{"compound": "SrS", "system": "(001) film, about 15 Å thick, with Pb for the outermost Sr", "method": "BLYP", "conduction band minimum below the vacuum level [eV]": 2.9}
{"compound": "CsInBr3", "space_group": "P-1", "system": "(001) surface, 8.7 Å film", "method": "sX-LDA", "conduction band minimum below the vacuum level [eV]": 2.9}
{"compound": "FrAt (francium astatide)", "space_group": "Pm-3m", "system": "(110) face, 16.5-Å-thick slab", "method": "HSE06", "conduction band minimum below the vacuum level [eV]": 2.0}
{"compound": "InGaSSe(100) surface", "space_group": "Pmn2_1", "system": "11.7-Å-thick slab", "method": "PBEsol+D3", "conduction band minimum below the vacuum level [eV]": 4.4}